With CHGNet 0.3.0 (machine-learned potential), we obtain for NaCs2NF6 (Fm-3m, no. 225) (at 3 GPa) a volume per atom of 14.7 Å3/atom.
Calculations on ScTiBr6 (R-3, no. 148) (on the lattice of TiGaBr6) with r²SCAN yield a mean nearest-neighbour (NN) spacing of 2.580 Å and a mean bond length between the Sc site and its 6 nearest neighbours of 2.643 Å.
With r²SCAN+D3(BJ), we obtain for rhombohedral arsenic (-2.4% biaxial strain in the (0001) plane) (remark: without LO-TO splitting) a top zone-centre optical mode of 277 cm^-1. As measured, unstrained As (R-3m) has a highest zone-centre phonon of 257 cm⁻¹ (A1g mode, crystalline As, Raman spectroscopy).
Calculations on ordered LaP0.2Sb0.8 (I4/mmm, no. 139) with r²SCAN yield a lattice constant a of 4.580 Å, a c-axis lattice parameter of 32.27 Å, a density ρ of 5.949 g/cm^3, a mean nearest-neighbour (NN) spacing of 3.163 Å, a shortest P–neighbor distance in the first coordination shell of 3.036 Å and a maximum distance from P to its first-shell neighbors of 3.239 Å.